MS0 predicts that Ti4C3N (P4/mmm) has an energy of formation of -1.16 eV/atom.

rSCAN predicts that Sr4CaS5 (I4/mmm) (remark: doubtful: it includes the strain energy of another functional's geometry) has an energy of formation of -2.44 eV/atom.

r2SCAN+D3(BJ) predicts that ZnGeO3 (C2/c) (remark: doubtful: it includes the strain energy of another functional's geometry) has an energy of formation of -1.76 eV/atom.

DFT-LDA gives In6N2P2SbAs (P1) (remark: doubtful: it includes the strain energy of another functional's geometry) an energy of formation of -0.07 eV/atom.

rVV10 predicts that CaTlI3 (P21/m) has an energy of formation of -1.53 eV/atom.

HSE06 hybrid DFT predicts that Cd2OTe (Pnma) has an energy of formation of -0.66 eV/atom.

DFT-LDA predicts that Ba3Ca (Cmmm) has an energy of formation of 0.02 eV/atom.

GGA-PBEsol predicts that Hf6Nb2VIn3 (Cmmm) has an energy of formation of -0.13 eV/atom.

r2SCAN+rVV10 gives ScLaNi4 (F-43m) an energy of formation of -0.34 eV/atom.

PET-MAD-S 1.6 (machine-learned potential) gives Mg2YZn3 (P4/mmm) an energy of formation of -0.22 eV/atom.

rev-vdW-DF2 predicts that Ga3AlP2Bi2 (R3m) (remark: doubtful: it includes the strain energy of another functional's geometry) has an energy of formation of -0.07 eV/atom.

GGA-PBEsol predicts that NaZnCl3 (R-3) has an energy of formation of -1.42 eV/atom.

BLYP gives WHf2O6 (C2) (remark: doubtful: it includes the strain energy of another functional's geometry) an energy of formation of -2.88 eV/atom.

DFT-LDA gives YInF6 (Fm-3m) an energy of formation of -3.49 eV/atom.

r2SCAN meta-GGA gives Zr3HfCu2 (P4/mmm) an energy of formation of -0.08 eV/atom.

TM predicts that La2LuSnN (P4/mmm) (remark: doubtful: the cell isn't fully relaxed) has an energy of formation of -1.06 eV/atom.

DFT-LDA gives Sc2SnAs (R-3m) an energy of formation of -1.04 eV/atom.

rev-vdW-DF2 predicts that Ag2HgGeTe4 (I-42m) has an energy of formation of -0.03 eV/atom.

r2SCAN meta-GGA gives Ti4Fe (I4/m) an energy of formation of -0.06 eV/atom.

DFT-LDA gives MgScIrPb (F-43m) an energy of formation of -0.35 eV/atom.

r2SCAN meta-GGA predicts that In2GaSbAs2 (Imm2) has an energy of formation of -0.34 eV/atom.

r2SCAN meta-GGA gives ZrIr2Pt (P4/mmm) an energy of formation of -0.90 eV/atom.

RPA@r2SCAN gives Sc2InAlGaN5 (Cm) an energy of formation of -1.04 eV/atom.

optB88-vdW predicts that LaIr3Cu2 (P6/mmm) (remark: doubtful: it includes the strain energy of another functional's geometry) has an energy of formation of -0.34 eV/atom.

r2SCAN meta-GGA predicts that PbSn2Te2Se (C2) has an energy of formation of -0.38 eV/atom.

DFT-LDA gives YHfRuIr (I4/mmm) (remark: doubtful: it includes the strain energy of another functional's geometry) an energy of formation of -0.76 eV/atom.

DFT-LDA predicts that Ba4AlGa3O10 (Fmm2) (remark: doubtful: it includes the strain energy of another functional's geometry) has an energy of formation of -2.61 eV/atom.

HSE06 hybrid DFT predicts that TiTaMoRh (F-43m) (remark: doubtful: it includes the strain energy of another functional's geometry) has an energy of formation of -0.59 eV/atom.

HSE06 hybrid DFT gives In7N3Sb4 (R3) an energy of formation of 0.11 eV/atom.

r2SCAN+SOC predicts that CaC2N2Se2 (C2/c) has an energy of formation of -0.40 eV/atom.

HSE06 hybrid DFT predicts that CdIn2Se2Te2 (C2) has an energy of formation of -0.60 eV/atom.

PET-MAD-S 1.6 (machine-learned potential) gives Na2BeGeSe4 (I-4) an energy of formation of -0.91 eV/atom.